Calculated properties

HSE06 hybrid DFT predicts that an O vacancy near the interface of SiO2 on 4H-SiC(1-100) (2.6 Å into the amorphous SiO2 from interface 2, at a site bonded to 2 Si) (remark: one site in one model; shallow levels aren't counted) has a stable charge state in the p-type limit (EF at the top of the 4H-SiC valence band) of 2 e and a defect charge state with the Fermi level at the conduction band edge of 4H-SiC of 0.00 e. r2SCAN meta-GGA gives a near-interfacial H_i defect in the Al₂O₃-on-4H-SiC(0001) structure (2.5 Å into the 4H-SiC from interface 1, the Si face, (0001), of 4H-SiC against Al2O3, bonded to 1 C + 1 Si at charge +1, bonded to 3 Si at charge -1) (remark: one site in one model; shallow levels aren't counted; its depth differs with its charge) a stable charge state in the p-type limit (EF at the top of the 4H-SiC valence band) of 1 e and a defect charge state with the Fermi level at the conduction band edge of 4H-SiC of -1 e.